First-principles data

Within r²SCAN, Ir2NiSi (space group I4/mcm, tetragonal) is found to have a volumetric mass density of 15.12 g/cm3, an energy above the lowest-energy combination of other phases of -5 meV per atom, a crystal binding energy relative to isolated atoms of 6.33 eV atom⁻¹ and a density of states at the Fermi level of 0.43 per eV per atom.
Cs2PbSe2 (space group C2/m, monoclinic) was studied in GGA-PBE, where its volumetric mass density equals 4.99 g/cm3 and its crystal binding energy relative to isolated atoms equals 2.84 eV atom⁻¹.
Within optB86b-vdW, BaIrSi (space group P4/nmm, tetragonal) is found to have a volumetric mass density of 7.36 g/cm3 and a density of states at the Fermi level of 0.77 per eV per atom.
Co13Ni10B6 (space group Fm-3m, cubic) was studied in r²SCAN, where its volumetric mass density equals 8.45 g/cm3, its energy above the lowest-energy combination of other phases equals 58 meV per atom, its crystal binding energy relative to isolated atoms equals 5.11 eV atom⁻¹ and its density of states at the Fermi level equals 0.95 per eV per atom.
monazite LaCrO4 was studied in r2SCAN+U, where its volumetric mass density equals 5.14 g/cm3 and its energy above the lowest-energy combination of other phases equals -1 meV per atom.
Sm2O(O2)2 (space group P4/mbm, tetragonal) was studied in r²SCAN, where its volumetric mass density equals 6.55 g/cm3 and its energy above the lowest-energy combination of other phases equals 480 meV per atom.
Cs3BiF6 (space group Pm-3n, cubic) was studied in r²SCAN, where its volumetric mass density equals 4.00 g/cm3 and its crystal binding energy relative to isolated atoms equals 3.73 eV atom⁻¹.
BaSbBr (space group Pnma, orthorhombic) was studied in r²SCAN, where its volumetric mass density equals 5.18 g/cm3, its energy above the lowest-energy combination of other phases equals 69 meV per atom and its crystal binding energy relative to isolated atoms equals 3.64 eV atom⁻¹.
RaSrLaI7 (space group C2/m, monoclinic) was studied in r2SCAN+rVV10, where its volumetric mass density equals 2.98 g/cm3, its energy above the lowest-energy combination of other phases equals 91 meV per atom and its crystal binding energy relative to isolated atoms equals 3.62 eV atom⁻¹.
Within r2SCAN+rVV10, Cu2MnCl6 (space group Pnnm) is found to have a volumetric mass density of 3.50 g/cm3, a crystal binding energy relative to isolated atoms of 3.24 eV atom⁻¹ and a density of states at the Fermi level of 0.377 per eV per atom.
Within r²SCAN, Li2MgGeS4 (space group I-4, tetragonal) is found to have a volumetric mass density of 2.37 g/cm3 and a crystal binding energy relative to isolated atoms of 3.77 eV atom⁻¹.
Tb2O2Te (space group I4/mmm) was studied in GGA-PBE, where its volumetric mass density equals 8.06 g/cm3 and its energy above the lowest-energy combination of other phases equals -114 meV per atom.
Within r2SCAN+rVV10, Cs2SnI4Br2 (space group Imm2) is found to have a volumetric mass density of 4.73 g/cm3, an energy above the lowest-energy combination of other phases of 11 meV per atom and a crystal binding energy relative to isolated atoms of 2.73 eV atom⁻¹.
Within r²SCAN, Li3CrMnP2 (space group Pccm, orthorhombic) is found to have a volumetric mass density of 3.16 g/cm3, an energy above the lowest-energy combination of other phases of 43 meV per atom and a crystal binding energy relative to isolated atoms of 3.25 eV atom⁻¹.
CaMnCoGe2 (space group P4/mmm) was studied in GGA-PBE, where its volumetric mass density equals 5.88 g/cm3, its energy above the lowest-energy combination of other phases equals 4 meV per atom, its crystal binding energy relative to isolated atoms equals 4.05 eV atom⁻¹ and its density of states at the Fermi level equals 0.41 per eV per atom.
Within r²SCAN, NaZrSbO (space group P4/nmm, tetragonal) is found to have a volumetric mass density of 5.55 g/cm3, an energy above the lowest-energy combination of other phases of 245 meV per atom and a crystal binding energy relative to isolated atoms of 4.60 eV atom⁻¹.
Within r²SCAN, Cs2Na(BF4)F2 (space group Amm2, orthorhombic) is found to have a volumetric mass density of 3.97 g/cm3, an energy above the lowest-energy combination of other phases of 20 meV per atom and a crystal binding energy relative to isolated atoms of 4.49 eV atom⁻¹.
BaP2N4 (space group P6322) was studied in GGA-PBE, where its volumetric mass density equals 4.50 g/cm3 and its crystal binding energy relative to isolated atoms equals 5.05 eV atom⁻¹.
Sr2CaBr6 (space group Pnnm, orthorhombic) was studied in r²SCAN, where its volumetric mass density equals 3.52 g/cm3, its energy above the lowest-energy combination of other phases equals 23 meV per atom and its crystal binding energy relative to isolated atoms equals 3.88 eV atom⁻¹.
perovskite KVF3 (space group Pm-3m) was studied in r2SCAN+rVV10, where its volumetric mass density equals 3.52 g/cm3, its energy above the lowest-energy combination of other phases equals -19 meV per atom and its crystal binding energy relative to isolated atoms equals 4.83 eV atom⁻¹.
In the lab, P3N5 (γ, Imm2) shows a density of 3.65 g/cm³. δ-P3N5 was studied in r²SCAN, where its volumetric mass density equals 4.41 g/cm3, its energy above the lowest-energy combination of other phases equals 367 meV per atom and its crystal binding energy relative to isolated atoms equals 4.32 eV atom⁻¹.
HgCo2O4 (space group Fd-3m) (no spin) was studied in r²SCAN, where its volumetric mass density equals 8.53 g/cm3 and its crystal binding energy relative to isolated atoms equals 4.06 eV atom⁻¹.
Rh2MoO6 (space group P42/mnm, tetragonal) was studied in r²SCAN, where its volumetric mass density equals 6.85 g/cm3, its energy above the lowest-energy combination of other phases equals -13 meV per atom, its crystal binding energy relative to isolated atoms equals 5.16 eV atom⁻¹ and its density of states at the Fermi level equals 0.27 per eV per atom.
Within HSE06, SrDy2O4 (space group Pnma) is found to have a volumetric mass density of 7.75 g/cm3 and an energy above the lowest-energy combination of other phases of 3 meV per atom.